crystal, space group, system, theory, remark, result
MgLiNaSiTe4, "P21/c, monoclinic", -, HSE06, -, theoretical E_g 2.36 eV
Mg31SnO32, Pm-3m, -, HSE06, -, theoretical E_g 3.13 eV
W4Ba5O15, "R-3m, rhombohedral", -, r2SCAN+rVV10, -, shear modulus μ 44 GPa; Young's modulus 116 GPa
YB, "R-3m, rhombohedral", -, r2SCAN+rVV10, -, bulk modulus 84 GPa
ThSc2CsAsTe3, "R3m, rhombohedral", -, r2SCAN, -, mean atomic volume 30.9 A^3/atom
Na4Al3Ge3O14N, "Cc, monoclinic", -, HSE06, -, theoretical E_g 4.92 eV
PtIr2Ge7, "I4/mmm, tetragonal", (112) facet, r2SCAN, -, work function Φ 4.65 eV
InPt, "P213, cubic", (100) facet, r2SCAN, -, work function Φ 4.41 eV
SnZnCuAgTe4, "I-4, tetragonal", -, r2SCAN+rVV10, -, heat of formation -0.23 eV per atom
La2BaO4, "Fd-3m, cubic", (311) facet, r2SCAN, -, surface energy γ 0.83 J/m2
ZrHfBa2N4, "P4/nmm, tetragonal", -, r2SCAN, -, shear modulus μ 44 GPa; Young's modulus 116 GPa
Pt4Ni7Te, "I4/mmm, tetragonal", (001) facet, r2SCAN, -, surface energy γ 0.07 J/m2
Zr2ScNaB5, "P-3m1, trigonal", -, r2SCAN, -, heat of formation -0.82 eV per atom
Bi7LaS12, "P21/m, monoclinic", -, r2SCAN+rVV10, -, magnetic moment per atom 0.00 μB/atom
Al2CuSiO6, "P1, triclinic", (11-1) facet, r2SCAN+U, may be polar, surface energy γ 1.42 J/m2
In2S (diindium sulfide), "R-3m, rhombohedral", -, r2SCAN+rVV10, -, heat of formation -0.39 eV per atom